First-principles data

[rVV10] Re2MoS5Se (space group Cm, no. 8): compression modulus = 54 GPa
[PBEsol] rhodium boride (RhB) (space group P-6m2, no. 187): compression modulus = 293 GPa
[HSEsol] intermetallic VNbMo4 (space group P-3m1, no. 164): compression modulus = 271 GPa
[PBEsol] ScZrSi2As2 (space group P4mm, no. 99): compression modulus = 112 GPa
[HSE06] YZnBC (space group P4/nmm, no. 129): compression modulus = 121 GPa
[HSE06] LaCoSn5 (space group P4/mmm): compression modulus = 73 GPa
[PET-OMat-S+D3(BJ) (machine-learned potential)] ordered HgTe0.75Se0.25 (space group Pm, no. 6): compression modulus = 25 GPa
[HSE06] InB3P2Sb2 (space group P-4m2, no. 115): compression modulus = 105 GPa
[r2SCAN] intermetallic NiLuZn (space group P-62m, no. 189): compression modulus = 104 GPa
[PBEsol] CaNi2LiZn2 (space group P-3m1): compression modulus = 67 GPa
[PET-OMat-S+D3(BJ) (machine-learned potential)] half-Heusler LiZnP: compression modulus = 74 GPa
[PBEsol] KInSi2O6 (space group C2/c, no. 15): compression modulus = 107 GPa
[PET-OMat-S+D3(BJ) (machine-learned potential)] ordered Zn0.75Hg0.25Se (space group Cm, no. 8): compression modulus = 58 GPa
[LDA] Cs2KIn2I5 (space group C2/m): compression modulus = 16 GPa
[PET-OMat-S (machine-learned potential)] intermetallic AuZn3 (space group Pm-3m, no. 221): compression modulus = 90 GPa
[PBEsol] calcium aluminum selenide (CaAl2Se4) (space group I-4, no. 82): compression modulus = 29 GPa
[rVV10] Mo3S3Se2Te (space group Cm, no. 8): compression modulus = 50 GPa
[HSE06] scandium tin phosphide (Sc2SnP) (space group Cmcm, no. 63): compression modulus = 86 GPa
[PBEsol] sodium yttrium osmium hydride (NaYOsH6) (space group F-43m, no. 216): compression modulus = 73 GPa
[SevenNet-0 (machine-learned potential)] ZrV2C2 (space group R-3m): compression modulus = 188 GPa
[PET-OMAD-S (machine-learned potential)] indium bismuth telluride (InBiTe2) (space group R3m, no. 160): compression modulus = 29 GPa
[PBEsol] Hf2MnRu (space group Fm-3m): compression modulus = 192 GPa
[PET-OMat-S (machine-learned potential)] intermetallic Hf2V3Ni (space group R-3m, no. 166): compression modulus = 142 GPa
[PBEsol] intermetallic PdInBi (space group P6_3mc, no. 186): compression modulus = 72 GPa
[rVV10] ZrSn3Se8 (space group R-3m): compression modulus = 35 GPa
[PET-OMAD-S (machine-learned potential)] ordered In0.375Ga0.375Al0.25As (space group R3m, no. 160): compression modulus = 59 GPa
[PBEsol] Ga3Al2P2Sb3 (space group R3m): compression modulus = 63 GPa
[PBEsol] MgAgCu2 (space group I4/mmm): compression modulus = 107 GPa
[PBEsol] intermetallic CaCuAl (space group P4/nmm, no. 129): compression modulus = 52 GPa
[SevenNet-0 (machine-learned potential)] intermetallic LiAu2ZnAl (space group P3m1, no. 156): compression modulus = 72 GPa
[PBEsol] strontium calcium zinc phosphide (Sr2CaZn2P4) (space group C2/m, no. 12): compression modulus = 61 GPa
[PET-OMAD-S (machine-learned potential)] strontium calcium cadmium telluride (SrCa4CdTe6) (space group C2/m, no. 12): compression modulus = 43 GPa